Q: What does MACE-MPA-0 (machine-learned potential) give for the (11-20) face of MgCdZn2O4 (magnesium cadmium zinc oxide) (P3m1, trigonal) (thickness t = 6.6 Å)?
A: The specific surface energy is 0.85 J m⁻².

Q: What does PET-OMAD-S (machine-learned potential) give for the (311) surface of W (Im-3m) (6.7 Å film)?
A: The specific surface energy is 3.97 J m⁻².
Experiment gives W (Im-3m) a mean surface energy of 2.8 J/m² (crystal-vapor).

Task: estimate the PET-MAD-S 1.6+D3(BJ) (machine-learned potential) result for the (010) face of Ba2LaNbO6 (barium lanthanum niobium oxide) (C2/m, monoclinic) (thickness t = 12.3 Å).
Answer: specific surface energy 1.30 J m⁻²

Q: What does PBE give for the (001) face of Ruddlesden-Popper barium orthoplumbate (thickness t = 6.7 Å)?
A: The specific surface energy is 0.54 J m⁻².

Q: What does WC give for the (0001) surface of hcp Ru (P63/mmc) (10.7 Å film) (remark: doubtful: it includes the strain energy of another functional's geometry)?
A: The specific surface energy is 3.03 J m⁻².

Task: estimate the LDA result for the (100) face of TaNbO5 (tantalum niobium oxide) (Pmn21, orthorhombic) (thickness t = 5.7 Å).
Answer: specific surface energy 0.87 J m⁻²

Task: estimate the MACE-MPA-0 (machine-learned potential) result for the (100) face of LaY3P4 (lanthanum yttrium phosphide) (I4/mmm, tetragonal) (thickness t = 8.7 Å).
Answer: specific surface energy 0.75 J m⁻²

Q: What does PET-MAD-S 1.6 (machine-learned potential) give for the (110) surface of rock-salt PbTe (Fm-3m) (13.6 Å film)?
A: The specific surface energy is 0.30 J m⁻².

Q: What does PBE give for the (110) face of ZrCoBi intermetallic (F-43m, cubic) (thickness t = 8.8 Å)?
A: The specific surface energy is 1.43 J m⁻².

Q: What does LDA give for the (010) face of AuCuSn2 intermetallic (Imm2, orthorhombic) (thickness t = 16.0 Å) (remark: doubtful: it includes the strain energy of another functional's geometry)?
A: The specific surface energy is 1.48 J m⁻².

Q: What does PET-OMat-S (machine-learned potential) give for the (110) face of zincblende aluminium nitride (thickness t = 15.5 Å)?
A: The specific surface energy is 2.27 J m⁻².

Task: estimate the AM05 result for the (100) face of LaNi2Ge2 (lanthanum nickel germanide) (I4/mmm, tetragonal) (thickness t = 8.3 Å).
Answer: specific surface energy 1.51 J m⁻²

Q: What does PET-OMat-S (machine-learned potential) give for the (110) face of rocksalt stannous selenide (thickness t = 19.2 Å)?
A: The specific surface energy is 0.27 J m⁻².

Q: What does r2SCAN give for the (11-20) face of ZrV2CN2 (P3m1, trigonal) (thickness t = 9.1 Å)?
A: The specific surface energy is 2.16 J m⁻².

Task: estimate the PBEsol result for the (100) face of Al6P3Sb2As (C2, monoclinic) (thickness t = 12.3 Å) (remark: doubtful: it includes the strain energy of another functional's geometry).
Answer: specific surface energy 0.74 J m⁻²

Q: What does CHGNet 0.3.0 (machine-learned potential) give for the (110) face of B1 scandium(III) nitride (thickness t = 6.4 Å)?
A: The specific surface energy is 1.46 J m⁻².

Q: What does LDA give for the (10-10) face of wurtzite gallium mononitride (thickness t = 8.3 Å) (remark: doubtful: it includes the strain energy of another functional's geometry)?
A: The specific surface energy is 1.97 J m⁻².

Task: estimate the r2SCAN result for the (110) face of half-Heusler ZrCoSb (thickness t = 8.6 Å).
Answer: specific surface energy 1.85 J m⁻²

Task: estimate the PET-MAD-S 1.6 (machine-learned potential) result for the (11-20) face of MgCdZn2S4 (magnesium cadmium zinc sulfide) (P3m1, trigonal) (thickness t = 9.9 Å).
Answer: specific surface energy 0.48 J m⁻²

Q: What does PBEsol give for the (010) face of C54 titanium disilicide (Fddd, orthorhombic) (thickness t = 6.1 Å)?
A: The specific surface energy is 2.15 J m⁻².

Q: What does PBE give for the (100) surface of Fe2GeSi (P21) (13.7 Å film)?
A: The specific surface energy is 1.56 J m⁻².

Q: What does LDA give for the (11-20) surface of Cd2ZnTe3 (P3m1) (6.9 Å film) (remark: doubtful: it includes the strain energy of another functional's geometry)?
A: The specific surface energy is 0.43 J m⁻².

Task: estimate the MS2 result for the (100) face of Rb5Sr2Bi3 intermetallic (I4/mmm, tetragonal) (thickness t = 5.9 Å) (remark: doubtful: it includes the strain energy of another functional's geometry).
Answer: specific surface energy 0.24 J m⁻²

Q: What does PBEsol give for the (100) face of ordered Ge0.5Si0.5O2 (Cmmm, orthorhombic) (thickness t = 12.1 Å)?
A: The specific surface energy is 1.27 J m⁻².